DFT results

Crystal, Symmetry, Case, Functional, Remark, Result
baddeleyite-type hafnium(IV) oxide, -, "Mo-for-Hf substitution, total spin moment of 1 μB in the +1 charge state and 2 μB in the 0 charge state", HISS, -, mass-weighted displacement ΔQ between the charge states (+1/0) 1.83 amu^½ Å; largest displacement of an atom between the charge states (+1/0) 0.11 Å
α-gallium mononitride, -, "H in an interstitial position complexed with the Ga vacancy, total spin moment of 1 μB in the -1 charge state and 0 μB in the -2 charge state", HISS, -, mass-weighted displacement ΔQ between the charge states (-1/-2) 1.80 amu^½ Å; largest displacement of an atom between the charge states (-1/-2) 0.11 Å
beta-trisilicon tetranitride, -, "H in an interstitial position, total magnetic moment 1 μB for q = 0 and 0 μB for q = -1, metastable configuration at q = 0", r2SCAN, one charge is never the lowest (negative U), mass-weighted displacement ΔQ between the charge states (0/-1) 1.58 amu^½ Å; largest displacement of an atom between the charge states (0/-1) 0.27 Å
4H-carborundum, -, "silicon–carbon divacancy, at the h site of Si and the k site of C, spin moment 1 μB in charge state +1 and 2 μB in charge state 0", HISS, the spin is unsure; may be a broken-symmetry spin state, mass-weighted displacement ΔQ between the charge states (+1/0) 0.75 amu^½ Å; largest displacement of an atom between the charge states (+1/0) 0.07 Å
α-quartz silicon(IV) oxide, P3221, "C-for-Si substitution, total spin moment of 1 μB in the -1 charge state and 0 μB in the -2 charge state", DD-r2SCAN, it has rearranged away from the named sites; one charge is never the lowest (negative U); the same atoms are lower as another defect, mass-weighted displacement ΔQ between the charge states (-1/-2) 3.31 amu^½ Å; largest displacement of an atom between the charge states (-1/-2) 0.34 Å
diamond cubic elemental silicon, Fd-3m, "S-vacancy complex, total spin moment of 0 μB in the 0 charge state and 1 μB in the -1 charge state", DD-r2SCAN, the spin is unsure, mass-weighted displacement ΔQ between the charge states (0/-1) 3.56 amu^½ Å; largest displacement of an atom between the charge states (0/-1) 0.37 Å